At the r²SCAN+rVV10 on rev-vdW-DF2 geometries level, an ordered monolayer of the alkyne C10H18 (R-C≡CH → RCC* + ½ H2, R = octyl) on pristine (111) facet of Ir (remark: this kind of calculation missed its lab check) shows a surface coverage that minimizes the energy per molecule (out of 3.93, 4.49 and 5.24) of 3.93 molecules/nm².
At the optB88-vdW//rev-vdW-DF2 level, the reaction Ru(Me-amd)2(CO)2* → Ru(Me-amd)2(CO)* + CO* on Ru(0001) precovered with 5.7 NH per nm² (1.59 nm² cell, Me-amd: N,N'-dimethylacetamidinate) (remark: the same calculation in rev-vdW-DF2 missed its lab check on clean surfaces' barriers) shows an activation energy (E$_{a}$) relative to the adsorbed reactant state of 0.24 eV and a transition-state energy referenced to the vapour-phase reactant of -3.04 eV.
At the r²SCAN on r²SCAN+rVV10 geometries level, a C atom (bonded to 3 H and C) of intact adsorbed EtSH on ZnO(0001) (wurtzite, hydroxylated, 5.6 bridging OH/nm²) (areal coverage of 0.92 per square nanometer) (remark: the slab has an unscreened polarization field; at best metastable, as a reacted form is lower; a bond of the surface opens) shows a ground-state partial charge on C from Bader analysis of 0.04 e, a QTAIM charge of C in the presence of the core hole, including the hole's charge of -1.12 e and an extra electrons in the adsorbate's Bader volumes with the core hole relative to the ground state (overestimate of charge transfer) of 0.14.
At the r²SCAN+rVV10 level, a surface N atom (bonded to 3 Al, and to Ta of the adsorbate; 0.1 Å above the adsorbate-free surface's top heavy atom; one of 2 alike) beside intact adsorbed TaCl5 on pristine AlN(10-10) (areal coverage of 1.08 per square nanometer) (remark: partly dissociated, with a bond stretched by over 18%; at best metastable, as a reacted form is lower) shows a length of the shortest nitrogen–aluminum bond of 1.90 angstrom, a max. N-Al bond distance of 2.00 angstrom and a nitrogen–tantalum bond distance to the adsorbate of 2.05 angstrom.